formula & space group & theory & computed minimum vertical gap between the valence and conduction bands [eV] & density [g/cm^3] & energy relative to the most stable decomposition products [meV per atom] \\
\hline
Si11C13 & Cm & HSE & 1.81 & 3.20 & 128 \\